formula	symmetry	system	method	remark	substitution energy [eV]
Lu1 O4 V1	C2/c, no. 15	La atom occupying a Lu lattice site, 1-in-4 replacement	rSCAN	doubtful: it includes the strain energy of another functional's geometry	0.08
BeCN2	I-42d	Sb substituting for Be, 1 in 12	r2SCAN+rVV10	-	5.83